| crystal | symmetry | case | method | result |
|---|---|---|---|---|
| Al₄Co₂Cu(110) surface | I4/mmm | 9.8 Å film | r2SCAN+rVV10 | work function φ 4.5 eV |
| haydeeite (Cl₂Cu₃H₆MgO₆) | - | V_O⁰, 36-atom cell | N12 | calculated widest gap in the density of states around E_F 2.614 eV; calculated energy of the lowest unoccupied state relative to the highest occupied state 0.264 eV |
| C₂InSnTi₄(112̄0) surface | P6̄m2 | 4.7 Å film | r²SCAN | average nearest-neighbor distance 2.248 Å; film thickness (nucleus to nucleus) 3.204 Å; smallest interatomic separation 2.002 Å |
| BaMgO₂(100) surface | P4/nmm | 11.8 Å film | GGA-PBEsol | E_vac − E_CBM 1.3 eV |